DFT results

## rhombohedral Al3C2N (space group R-3m)
r2SCAN meta-GGA results
volume: 10.5 Å³ per atom

## hexagonal Pt2GaB2 (space group P63/mmc)
r2SCAN meta-GGA results
calculated band gap: 0.00 eV

## Hf2GeO2 (space group C2/m)
r2SCAN meta-GGA results
formation energy: -2.50 eV per atom

## monoclinic Al2RhO5 (space group P21/c)
r2SCAN meta-GGA results
remark: the magnetic order is undecided
largest atomic moment: 0.46 μB
magnetisation: 0.16 T
size of the spin polarisation at Fermi level: 93 %
lead of parallel spins over the best other order: 0.0 meV per magnetic atom

## monoclinic ZrTiO4 (space group P2/c)
r2SCAN meta-GGA results
density: 4.37 g/cm³
energy above competing phases: 50 meV/atom
cohesive energy: 7.11 eV/atom
expt.: ZrTiO4 (orthorhombic, Pbcn): density = 5.15 g/cm³ (theoretical density from unit cell)

## orthorhombic GeS2 (space group Fdd2)
r2SCAN+rVV10 results
shear modulus: 15 GPa
Young's modulus: 36 GPa
expt.: GeS2 (amorphous): shear modulus = 6.06 GPa (glass, listed for glass transition range), Young's modulus = 20 GPa

## cubic Ru3Ge7 (space group Im-3m)
r2SCAN meta-GGA results
volume: 16.3 Å³ per atom

## triclinic Nb5CuB3 (space group P-1)
r2SCAN meta-GGA results
formation energy: -0.55 eV per atom

## Mg2MoO5 (space group C2/m)
r2SCAN meta-GGA results
volume: 14.0 Å³ per atom

## Be4Al4C5 (space group P-3m1)
the RPA on formation and cohesion (on r2SCAN's orbitals) results
formation energy by the RPA: -0.28 eV per atom
cohesive energy by the RPA: 4.99 eV per atom

## Ca2VMoN4 (space group P63/mmc)
r2SCAN meta-GGA results
shear modulus: 151 GPa
Young's modulus: 369 GPa

## orthorhombic TaCoAs2 (space group Pnma)
a search for other structures (PBEsol, from learned potentials' guesses) results
height above the crystal of the lowest other structure that a search finds: -169 meV per atom